When GeBiSbS4 in R3m is calculated with r²SCAN (remark: doubtful: the gap is so narrow that the bands may be inverted), the mh* (harmonic average over directions) is 2.360 m0. When orthorhombic Cr2F2GeO4 in Pnma, No. 62 is calculated with r²SCAN (remark: not the ground state; doubtful), the mh* (harmonic average over directions) is 5.658 m0. In experiments on unstrained InSe (γ, R3m), the hole mass is 0.17 m_e (along c, photoluminescence). We ran LDA on β-InSe in P6_3/mmc, No. 194 ((0001) biaxial strain, ε = -1.5%) and found that its mh* (harmonic average over directions) is 0.152 m0, its elastic strain energy is 3.449 meV/atom and its ⟨σ∥⟩ (tension positive) is -1.343 GPa. We ran GGA-PBE on orthorhombic LiRb5S6 in Amm2, No. 38 (remark: doubtful) and found that its mh* (harmonic average over directions) is 3.929 m0. We ran GFN1-xTB (tight binding) on orthorhombic ordered Zr0.25Ti0.75O2 in C222, No. 21 ((100) biaxial strain, ε = -2.4%) (remark: doubtful) and found that its mh* (harmonic average over directions) is 1.444 m0. When Ge4SSe2Te in Pm (+2% biaxial strain in the (001) plane) is calculated with r²SCAN, the mh* (harmonic average over directions) is 0.743 m0. When triclinic MgS3Sn in P1, No. 1 is calculated with AM05, the mh* (harmonic average over directions) is 0.837 m0. We ran GGA-PBE on Li4NH in I41/a (-2% biaxial strain in the (100) plane) and found that its mh* (harmonic average over directions) is 2.275 m0. We ran LDA on orthorhombic ordered ZnS0.2Se0.6Te0.2 in Imm2, No. 44 and found that its mh* (harmonic average over directions) is 0.221 m0. We ran GGA-PBE on seifertite (SiO2) in Pbcn and found that its mh* (harmonic average over directions) is 1.020 m0. We ran GGA-PBE on rutile GeO2 ((001) biaxial strain, ε = +0.5%) and found that its mh* (harmonic average over directions) is 1.314 m0. When tetragonal GeO4Zr in P-4m2, No. 115 is calculated with GGA-PBEsol (remark: doubtful), the mh* (harmonic average over directions) is 1.568 m0. When tetragonal ordered PbZr0.5Ti0.5O3 in P4mm, No. 99 ((001) biaxial strain, ε = +2.4%) is calculated with LDA, the mh* (harmonic average over directions) is 0.571 m0. We ran r²SCAN on Ga2Al2PAs3 in P-4m2 and found that its mh* (harmonic average over directions) is 0.236 m0. When monoclinic AlGa2O6Sc in Cm, No. 8 ((001) biaxial strain, ε = +4.5%) is calculated with r²SCAN, the mh* (harmonic average over directions) is 1.197 m0. We ran LDA on a sheet of BiSb3Te6 (both in-plane lattice constants changed by +3%) and found that its mh* (harmonic average over directions) is 0.560 m0. When monoclinic S2SeZn3 in Cm, No. 8 (-2.4% [100] uniaxial strain) is calculated with r²SCAN, the mh* (harmonic average over directions) is 0.421 m0, the elastic strain energy is 3.516 meV/atom and the applied uniaxial stress (σ > 0 for tension) is -2.165 GPa. We ran GGA-PBE on ZrTiS4 in P4/nbm (remark: doubtful: the gap is so narrow that the bands may be inverted) and found that its mh* (harmonic average over directions) is 1.223 m0. When monoclinic O6Si2Zr in C2, No. 5 (-2% [100] uniaxial strain) is calculated with RPBE, the mh* (harmonic average over directions) is 3.972 m0, the elastic strain energy is 1.224 meV/atom and the applied uniaxial stress (σ > 0 for tension) is -1.176 GPa. When tetragonal AlLu2O6Sc in I4/m, No. 87 is calculated with r²SCAN (remark: doubtful), the mh* (harmonic average over directions) is 1.378 m0. We ran GGA-PBEsol on tetragonal BaO6PbSn2 in P4/mmm, No. 123 (P = 5 GPa) (remark: doubtful) and found that its mh* (harmonic average over directions) is 1.380 m0. We ran r²SCAN on orthorhombic Cl2In5PS4 in Amm2, No. 38 and found that its mh* (harmonic average over directions) is 0.471 m0. When BaPbHf2O6 in P4/mmm is calculated with r2SCAN+SOC (remark: doubtful), the mh* (harmonic average over directions) is 0.578 m0. When monoclinic O4Ru in C2/c, No. 15 (P = 2 GPa) is calculated with rev-vdW-DF2 (remark: doubtful), the mh* (harmonic average over directions) is 2.108 m0. When rocksalt SeSr (+2.4% [001] uniaxial strain) is calculated with PBE+D3(BJ), the mh* (harmonic average over directions) is 0.425 m0, the elastic strain energy is 5.147 meV/atom and the applied uniaxial stress (σ > 0 for tension) is 2.190 GPa. When triclinic FeHO2 in P-1, No. 2 (P = 4 GPa) is calculated with revTPSS (remark: doubtful), the mh* (harmonic average over directions) is 2.335 m0. When rhombohedral AlGaO3 in R3, No. 146 is calculated with LAK (remark: doubtful), the mh* (harmonic average over directions) is 2.101 m0. Experimentally, unstrained O2Ti (anatase, I41/amd) has a hole mass of 0.8 m_e (298 K). We ran RPBE on brookite O2Ti in Pbca, No. 61 ((001) biaxial strain, ε = -0.5%) and found that its mh* (harmonic average over directions) is 1.482 m0. When CsPbBr2I in Amm2 is calculated with r²SCAN, the mh* (harmonic average over directions) is 0.169 m0. When monoclinic GaLiO4Si in C2/m, No. 12 is calculated with r²SCAN (remark: doubtful), the mh* (harmonic average over directions) is 1.762 m0. When cubic SrHfO3 in Pm-3m (at 8 GPa) is calculated with GGA-PBE (remark: doubtful), the mh* (harmonic average over directions) is 1.223 m0. We ran GGA-PBEsol on Pb3SnTi2O9 in Pm (remark: doubtful) and found that its mh* (harmonic average over directions) is 0.568 m0.